DFT results

Nd2FeCoO6 (#123) (at 10 GPa) was studied in revTPSS (remark: doubtful: the cells may be in different spin or electronic states, so their differences needn't come from the stated change), where its net magnetic moment μ equals 0.9 μB per atom.
Within r2SCAN, PtCuF4 (#71) is found to have a net magnetic moment μ of 0.1 μB per atom.
CoNiCu5 (Cm) was studied in r2SCAN, where its net magnetic moment μ equals 0.3 μB per atom.
Within PBEsol, Zn2V2Se3S3 (#6) (remark: doubtful: it relaxed to a cell whose proportions differ from the given one's by over 8%) is found to have a net magnetic moment μ of 0.2 μB per atom.
Co4RhNiAl6 (#44) (-1% uniaxial strain along [001]) was studied in HSE06, where its net magnetic moment μ equals 0.3 μB per atom.
Experiment gives Fe0.625Ni0.375 (alloy) a saturation moment per atom of 1.914 μB (2 K, mean moment, mainly fcc). Within BLYP, Fe5Ni3 (I4/mmm) is found to have a net magnetic moment μ of 1.9 μB per atom.
MnHfF6 (#225) (spins parallel) was studied in LDA, where its net magnetic moment μ equals 0.6 μB per atom.
BaEr2PdO5 (#71) was studied in HSEsol, where its net magnetic moment μ equals 0.8 μB per atom.
Within PBEsol, Ru3CoPtNi (#99) is found to have a net magnetic moment μ of 0.2 μB per atom.
CrV2MoO6 (#146) (-2.4% biaxial strain in the (0001) plane) was studied in PBEsol, where its net magnetic moment μ equals 0.1 μB per atom.
Hf2Fe3Ni4 (C2/m) was studied in optPBE-vdW, where its net magnetic moment μ equals 0.5 μB per atom.
Within PBEsol, Ba2GaFe3O8 (#143) (remark: not the ground state) is found to have a net magnetic moment μ of 1.1 μB per atom.